Simulation summary

We ran MACE-MPA-0 (machine-learned potential) on hexagonal V₄AuAlGe₂ [P6̄m2] and found that its elastic constant C44 is 39.07 GPa, its Poisson's ratio ν_H in the Hill approximation is 0.400, its longitudinal sound velocity v_l (polycrystalline) is 4.907 km s⁻¹, its transverse sound velocity v_t of the polycrystalline aggregate is 2.003 km s⁻¹ and its elastic Debye temperature θ_D is 273.4 K.
When hexagonal CaLaGdCu₆ [P6₃/mmc] is calculated with PET-OMat-S (machine-learned potential), the volume per atom is 19.8 Å3/atom.
When rhombohedral Ti₄Te₃SeH₄I₄ [R3m] (at the lattice parameters of Hf₄Te₃SeH₄I₄) is calculated with HSE, the calculated direct band gap is 1.759 eV.
When cubic FeAg₃ [Pm3̄m] is calculated with GGA-PBEsol (remark: not the ground state), the volume per atom is 15.7 Å3/atom.
When cubic AgInSn [F4̄3m] is calculated with GGA-PBEsol (remark: without LO-TO splitting), the highest Γ-point phonon frequency is 139 cm-1.
We ran SevenNet-l3i5 (machine-learned potential) on trigonal In₄NAs₃ [P3m1] (+1% [0001] uniaxial strain) and found that its volume per atom is 25.9 Å3/atom.
When orthorhombic MnFe₆Ga₆ [Immm] is calculated with PET-OMat-S (machine-learned potential), the volume per atom is 13.8 Å3/atom.
We ran r2SCAN+rVV10 on rhombohedral YNiAl₄Ga₂ [R3̄m] and found that its electronic density of states near the Fermi level (within about 0.2 eV) is 0.401 states/eV per atom.
We ran DFT-LDA on orthorhombic TiNbSi₄ [F222] (-3.6% [010] uniaxial strain) and found that its electronic density of states near the Fermi level (within about 0.2 eV) is 0.260 states/eV per atom.
We ran HSE on monoclinic Cd₂SnSe₃S [Cm] (+3.6% [001] uniaxial strain) and found that its electron effective mass is 0.20 m_e.
When monoclinic Cu₇Sn₃ [C2/m] is calculated with PET-OMat-S (machine-learned potential), the volume per atom is 15.3 Å3/atom.
When rhombohedral PbBi₂ZrO₆ [R3] is calculated with MACE-MPA-0+D3(BJ) (machine-learned potential), the bulk modulus B_0 is 75 GPa.
We ran GGA-PBEsol on tetragonal Ti₈GaC₄ [I4/m] and found that its calculated energy gap is 0.00 eV.
We ran PBEsol+SOC on cubic CoV [Pm3̄m] and found that its electronic density of states near the Fermi level (within about 0.2 eV) is 1.084 states/eV per atom, its highest spin magnetic moment among all atomic sites is 1.175 Bohr magnetons and its maximum on-site orbital magnetic moment (absolute value) is 0.037 Bohr magnetons.
We ran BEEF-vdW on orthorhombic Sc₂NiC₄ [Ibam] and found that its electronic density of states near the Fermi level (within about 0.4 eV) is 0.273 states/eV per atom.
When orthorhombic Mn₆B₂Si [Immm] (biaxial ε_∥ = -2.4%, (100) plane) is calculated with r²SCAN, the cell length a is 6.779 Å, the b-axis length is 6.596 Å, the unit-cell parameter c is 7.320 Å, the ρ_calc is 7.698 g/cm3, the mean nearest-neighbour distance is 2.038 Å and the shortest Mn nearest-neighbour distance is 2.019 Å.
We ran r²SCAN on As3AuO6 [C2/m] (at 2 GPa) and found that its volume per atom is 13.6 Å3/atom.
When rhombohedral NbTaCo₃Ir [R3m] is calculated with GGA-PBEsol, the volume per atom is 13.1 Å3/atom.
When orthorhombic CaPd₃Ge [Imma] is calculated with PET-OMat-S (machine-learned potential), the volume per atom is 18.8 Å3/atom.
We ran TASK on orthorhombic Ga₄Al₃Sb₂As₅ [Imm2] and found that its electron effective mass is 0.13 m_e.
We ran GGA-PBEsol on FeCoNi2 [Imm2] (on the lattice of RuCoNi2) and found that its electronic density of states near the Fermi level (within about 0.2 eV) is 1.035 states/eV per atom, its average Fermi velocity is 2.788 10⁵ m/s, its spin polarization near E_F is -69.02 % and its highest spin magnetic moment among all atomic sites is 2.629 Bohr magnetons.
We ran HSE on Ir7Co [Fm-3m] and found that its lowest Γ-point phonon frequency excluding acoustic modes (imaginary reported as negative) is 108.0 cm-1.
When tetragonal ScNbO₄ [P4̄m2] is calculated with RPA@r2SCAN, the heat of formation is -3.15 eV atom⁻¹.
We ran r2SCANh on orthorhombic Al₄CO₄ [Cmc2₁] (+0.5% [100] uniaxial strain) and found that its threshold energy for strong absorption (10 per micrometer) is 5.939 eV, its reflectivity R(λ = 589 nm) is 7.659 %, its index of refraction n for 589 nm light is 1.765, its imaginary part of the refractive index at 589 nm is 0.000, its index of refraction n for 193 nm light is 2.173 and its imaginary part of the refractive index at 193 nm is 0.185. Experiment gives unstrained Al4CO4 (orthorhombic) a refractive index of 1.985 (at 589 nm, least principal value).